Computed values

Within transition-state theory on HSE06-D3(BJ)//r2SCAN+rVV10, the reaction RuO2(μ-O)2* + H2 → (RuO2(μ-O)2·H2)* (with its H-H bond parted) on amorphous Si3N4 with 4.3 NH2 and 4.3 NH per nm², carrying the product of RuO4 → RuO4* (with new covalent bonds) (1.16 nm² cell, gas at 10 Pa) (remark: not checked against measurements; a spin crossing wasn't calculated; its edge-sharing tetrahedra may be unusually reactive; one patch of a glass that a learned potential made; the precursor's own reaction is doubtful; the slab has a lower form) is found to have a log10 of the net rate per site in s⁻¹, ignoring competing reactions (150 °C) of -6.6, a log10 of the net rate per site in s⁻¹, ignoring competing reactions (250 °C) of -4.9, a log10 of the net rate per site in s⁻¹, ignoring competing reactions (350 °C) of -3.7 and a log10 of the net rate per site in s⁻¹, ignoring competing reactions (450 °C) of -2.9.

Within transition-state theory on rev-vdW-DF2//r2SCAN+rVV10, the reaction [C2H3O2]* + Ru(EtCp)2 → EtCp* + [C2H3O2]Ru(EtCp) (Ru(EtCp)2 = bis(ethylcyclopentadienyl)ruthenium) at a full inhibitor layer of acetic acid (bound by AcOH + OH* → C2H3O2* + H2O; 0.7 per nm²) on methylated amorphous SiO2 as a model for SiOCH, with 2.8 Si–CH3 nm⁻² and 1.4 OH nm⁻² (1.45 nm² cell, gas at 10 Pa) (remark: not checked against measurements; a higher saddle may lie on the way; from a constrained structure, not a true saddle; one patch of a glass that a learned potential made; the slab may have a lower form; with estimated vibrations) is found to have a log10 of the net rate per site in s⁻¹, ignoring competing reactions (150 °C) of -29.7, a log10 of the net rate per site in s⁻¹, ignoring competing reactions (250 °C) of -24.2 and a log10 of the net rate per site in s⁻¹, ignoring competing reactions (350 °C) of -20.5.

Within transition-state theory on optB88-vdW//r2SCAN+rVV10, the reaction Hf(NMe2)4 → C8H23HfN4* + H* (by C-H scission; Hf(NMe2)4 = tetrakis(dimethylamido)hafnium) at a full inhibitor layer of 1,3-dimethylimidazol-2-ylidene (bound by IMe → C5H7N2* + ½ H2; 3.8 per nm²) on bare Ru(0001) (1.57 nm² cell, gas at 10 Pa) (remark: not checked against measurements; a higher saddle may lie on the way; a product has no bond to the surface, and might desorb; with estimated vibrations) is found to have a log10 of the net rate per site in s⁻¹, ignoring competing reactions (150 °C) of -31.3, a log10 of the net rate per site in s⁻¹, ignoring competing reactions (250 °C) of -26.6 and a log10 of the net rate per site in s⁻¹, ignoring competing reactions (350 °C) of -23.3.

Within transition-state theory on optB88-vdW//r2SCAN+rVV10, the reaction HfCp2Me2 → Hf(C5H5)2Me* + Me* (HfCp2Me2 = bis(cyclopentadienyl)dimethylhafnium) at a full inhibitor layer of aniline (bound by aniline → C6H6N* + ½ H2; 2.0 per nm²) on bare (110) face of tungsten (1.48 nm² cell, gas at 10 Pa) (remark: not checked against measurements; from a constrained structure, not a true saddle; the product can fall back, so it assumes a further step that takes 1 s; with estimated vibrations) is found to have a log10 of the net rate per site in s⁻¹, ignoring competing reactions (150 °C) of -15.9, a log10 of the net rate per site in s⁻¹, ignoring competing reactions (250 °C) of -16.1 and a log10 of the net rate per site in s⁻¹, ignoring competing reactions (350 °C) of -16.1.

The reaction [C2H3O2]* + AlMe3 → Me* + [C2H3O2]AlMe2* (AlMe3 = trimethylaluminium) at a full inhibitor layer of acetic acid (bound by AcOH + OH* → C2H3O2* + H2O; 5.4 per nm²) on non-crystalline Al2O3 with 7.2 surface OH groups per square nanometer (1.11 nm² cell, gas at 10 Pa) was studied in transition-state theory on r2SCAN+rVV10 (remark: not checked against measurements; from a constrained structure, not a true saddle; one patch of a glass that a learned potential made; the product can fall back, so it assumes a further step that takes 1 s; the reference layer relaxed to a lower form; the slab has a lower form; with estimated vibrations), where its log10 of the net rate per site in s⁻¹, ignoring competing reactions (150 °C) equals -18.0, its log10 of the net rate per site in s⁻¹, ignoring competing reactions (250 °C) equals -16.5 and its log10 of the net rate per site in s⁻¹, ignoring competing reactions (350 °C) equals -16.2.